DFT results

delafossite copper(I) aluminate [R-3m, no. 166]; an optimally tuned hybrid (PBE-based); SR exact-exchange weight from optimal tuning 26.0 %; second central moment of the Wannier function used in the tuning procedure 0.91 Å²
Ba4 Cl1 I1 Sb2 [R-3m, no. 166]; an optimally tuned hybrid (PBE-based); SR exact-exchange weight from optimal tuning 35.7 %; second central moment of the Wannier function used in the tuning procedure 5.25 Å²
AsTeI [P3m1]; an optimally tuned hybrid (PBE-based); SR exact-exchange weight from optimal tuning 25.7 %; second central moment of the Wannier function used in the tuning procedure 3.58 Å²
Cu1 F1 Pb1 Se1 [P4/nmm, no. 129]; an optimally tuned hybrid (PBE-based); SR exact-exchange weight from optimal tuning 24.2 %; second central moment of the Wannier function used in the tuning procedure 4.11 Å²